{"formula": "a free-standing (111) film of 5 cation layers cut from polar orthorhombic (Pca21) Hf0.5Zr0.5O2", "case": "polar axis c, Hf and Zr in alternate planes, at -3% biaxial strain, with 1 × (OH⁻ added on the positive face and H⁺ added on the negative face) per 43 Å² cell", "xc": "r²SCAN+rVV10", "remark": "not checked against measurements", "average cation Bader charge in cation layer 1 (counted from the positive polar surface) [e]": 2.64, "average cation Bader charge in cation layer 2 (counted from the positive polar surface) [e]": 2.66, "average cation Bader charge in cation layer 3 (counted from the positive polar surface) [e]": 2.66, "average cation Bader charge in cation layer 4 (counted from the positive polar surface) [e]": 2.67, "average cation Bader charge in cation layer 5 (counted from the positive polar surface) [e]": 2.64}
{"formula": "freestanding HfO₂ membrane with (101) faces and 5 cation layers, derived from the tetragonal P42/nmc polymorph", "case": "indexed on a 3.6 × 3.6 × 5.2 Å cell, in-plane lattice relaxed, with areas as cut, bare", "xc": "r²SCAN+rVV10", "remark": "not checked against measurements; the film left that phase as it relaxed, and what it became depends on the search", "layer-averaged cation Bader charge (cation layer 1 from the surface, mean of top and bottom) [e]": 2.64, "layer-averaged cation Bader charge (cation layer 2 from the surface, mean of top and bottom) [e]": 2.64, "layer-averaged cation Bader charge (cation layer 3 from the surface, mean of top and bottom) [e]": 2.64}
{"formula": "a free-standing (001) film of 6 cation layers cut from monoclinic (P21/c) ZrO2", "case": "with 1 HCl taken up on each face per 27 Å² cell", "xc": "r²SCAN+rVV10", "remark": "not checked against measurements; sensitive to the arrangement of H", "mean Bader charge of the cations in cation layer 1 from the higher-vacuum-level face [e]": 2.63, "mean Bader charge of the cations in cation layer 2 from the higher-vacuum-level face [e]": 2.67, "mean Bader charge of the cations in cation layer 3 from the higher-vacuum-level face [e]": 2.67, "mean Bader charge of the cations in cation layer 4 from the higher-vacuum-level face [e]": 2.67, "mean Bader charge of the cations in cation layer 5 from the higher-vacuum-level face [e]": 2.67, "mean Bader charge of the cations in cation layer 6 from the higher-vacuum-level face [e]": 2.63}